r2SCAN+rVV10 predicts that intermetallic Ba$_{2}$PdGa in R3m has a magnetisation of 0.058 T and a spin polarisation at Fermi level of -43 %.
r2SCAN meta-GGA predicts that NiAs-type MnSe has an electron density of states mass of 3.1 m_e, an effective density of conduction states at 300 K of 1.4e+20 per cm³, a distance to the next conduction band of its spin of 1.04 eV, a hole mass of 0.39 m_e, a hole density of states mass of 0.78 m_e and an effective density of valence states at 300 K of 1.7e+19 per cm³.
r2SCAN+rVV10 gives C10H20CaN2O8S2 in P-1 an elastic constant (C24) of -15.9 GPa, an elastic constant (C25) of -4.3 GPa, an elastic constant (C26) of -5.4 GPa, an elastic constant (C34) of -17.3 GPa, an elastic constant (C35) of -19.3 GPa and an elastic constant (C36) of 4.6 GPa.
r2SCAN+U+rVV10 predicts that rubidium sodium nickel chloride (Rb$_{3}$NaNi$_{2}$Cl$_{9}$) in P-3m1 has a formation energy of -1.57 eV per atom.
HSE06 hybrid DFT predicts that cesium rhodium fluoride (CsRhF$_{5}$) in Imma has a sizes of the largest moments within atomic spheres (Rh) of 0.59 μB.
r2SCAN meta-GGA predicts that intermetallic CaPd$_{4}$Al$_{6}$ in P-6m2 has a nearest neighbours (Pd–Al) of 2.52 Å and a nearest neighbours (Ca–Al) of 3.25 Å.
r2SCAN+rVV10 gives ordered Mg$_{0.2}$Cd$_{0.8}$Te in I-4m2 a distance to the next valence band of 0.00 eV.
r2SCAN meta-GGA gives ordered Hf$_{0.75}$Zr$_{0.25}$N in P6$_{3}$/mmc an elastic constant (C11) of 499 GPa, an elastic constant (C12) of 152 GPa, an elastic constant (C13) of 169 GPa, an elastic constant (C33) of 471 GPa and an elastic constant (C44) of 185 GPa.